ordered Cs0.5Na0.5Br (P4/nmm) | r²SCAN + spin-orbit coupling | spin-splitting energy ΔE (VB): 0.00 meV | linear spin-splitting coefficient for holes: 0.00 eV Å | energy separation of the spin-split conduction bands: 0.00 meV | spin-splitting strength α in the conduction band: 0.00 eV Å
GaFeV4C2 (P-6m2) | r2SCAN meta-GGA | principal component of the electric field gradient at the carbon site: 0.07 ×10²¹ V/m² | C quadrupolar asymmetry parameter ηQ: 0.00
Ca4CuAuN2 (Amm2) | r2SCAN meta-GGA | solar absorptance at zero transmittance: 56 % | daylight transmittance of a 10 nm film: 41 % | hyperbolic bandwidth: 0.77 eV | average interband dielectric loss factor ε″ over the 800–2500 nm band: 8.0
MgTi2P3O12 (R-3c) | r²SCAN+U shifted to the HSE06 gap | ordinary refractive index at 589 nm: 1.84 | nc(589 nm): 1.46